Calculated properties

rev-vdW-DF2 run on loss of H from Rh(acac)(CO)2* to give Rh(CH3C(O)CHC(CH2)O)(CO)2* and H* on Rh(211) precovered by CH3 at 5.6 per nm², 1.78 nm² cell, acac: acetylacetonate finished: TS C···H distance (bond cleavage) = 1.39 Å, magnitude of the imaginary frequency at the transition state in the rigid-slab approximation = 599 1/cm, net Bader charge of the adsorbate at the transition state = -0.62 e, zero-point energy correction to the forward activation energy = -0.14 eV